First-principles data

Q: What does r²SCAN give for a self-trapped electron polaron in Cu2MgTiS4 [I-42m] (remark: no self-trapped carrier was found)?
A: The self-trapping energy EST is 0.00 eV.

Q: What does r²SCAN give for the neutral V(Mn) defect in graţianite (Bi2MnS4) (2a site (0, 0, 0), Mn-rich conditions)?
A: The unrelaxed defect formation energy is 3.34 eV and the net magnetic moment change Δμ is 5.2 μ_B.

Q: What does r2SCAN with HSE06 band edges give for the V(Mg) defect in corundum-type Mg4Ta2O9 (4d position, fractional coordinates 1/3, 2/3, 0.02, growth conditions that best promote this defect)?
A: The ΔHf (EF = E_VBM + Eg/2) is 1.45 eV.

Task: estimate the r²SCAN result for the (100) surface of triclinic calcium arsenate fluoride apatite (top layer a half-occupied layer of Ca, then O).
Answer: height of occupied surface states above the valence-band maximum (VBM) 0.15 eV and isotropic part of the surface stress tensor (positive for tension) 0.7 N/m

Q: What does r2SCAN+rVV10 give for WMo2O8 [P-3m1]?
A: The net spin moment is 0.00 μB per atom.

Q: What does r2SCAN with HSE06 band edges give for the Ta(Li) defect in lithium metatantalate [Pnma] (remark: further charges may be stable)?
A: The (+4/+3) charge transition level above the VBM is 3.13 eV, the (+4/+3) charge transition level below the CBM is 1.11 eV, the (+3/+2) charge transition level above the VBM is 3.64 eV and the (+3/+2) charge transition level below the CBM is 0.60 eV.

Q: What does HSE give for O on N's site next to a vacancy of Si in Si2N2O [Cmc21] (remark: O_N–v_Si(-3) may not be converged; O_N–v_Si can rearrange into a lower defect; v_Si(-4) may not be converged; v_Si can rearrange into a lower defect)?
A: The Eb (positive means attraction) for O(N)^+1 + V(Si)^-4 ⇌ (O(N)-V(Si))^-3 is 5.53 eV.

Task: estimate the r²SCAN result for the (0001) surface of C36 HfZn2 [P63/mmc] (ending in 3 Zn over Hf and Zn).
Answer: electron work function 4.64 eV

Task: estimate the r2SCAN+U result for the (0001) surface of NiGeO3 [R-3] (ending in Ni over 3 O).
Answer: μ_loc (topmost Ni atoms) 1.61 μ_B

Q: What does HSE give for the (101) surface of BeSnSb2 [I-42d] (top layer a half-occupied layer of Sb, then Sn, from the bulk band edges)?
A: The IP is 4.56 eV.

Task: estimate the r²SCAN result for the (100) surface of Fe8Pt [I4/mmm] (top layer 3 Fe, then Fe2Pt).
Answer: μ_loc (topmost Fe atoms) 3.15 μ_B and μ_loc (topmost Pt atoms) 0.51 μ_B

Q: What does PBE0 give for the Cu(i)-In(Hf) complex in baddeleyite-type hafnium(IV) oxide?
A: The (+2/+1) charge transition level above the VBM is 1.22 eV and the (+1/0) charge transition level above the VBM is 3.17 eV.

Task: estimate the r²SCAN result for Sr2Zn2As3 [C2/m].
Answer: E above hull 0.0 meV/atom, E_coh per atom 3.12 eV/atom and D_calc 5.25 g/cm3

Task: estimate the r²SCAN result for the (100) surface of BeCdGe2As4 [I-4] (ending in half a plane of As over As).
Answer: isotropic part of the surface stress tensor (positive for tension) 1.1 N/m

Q: What does r2SCAN with HSE06 band edges give for the V(Li) defect in LiCuCO3 [P2_1/c] (remark: further charges may be stable)?
A: The (0/-1) charge transition level above the VBM is 0.81 eV and the (0/-1) charge transition level below the CBM is 2.76 eV.

Q: What does r²SCAN give for the (0001) surface of Ti3NbAl2C2 [P3m1] (top layer Ti, then C, Ti, Al and Nb and, on the other side, top layer Al, then Ti, C and Nb)?
A: The average surface energy is 2.20 J/m^2 and the isotropic part of the mean tensile surface stress is 1.9 N/m.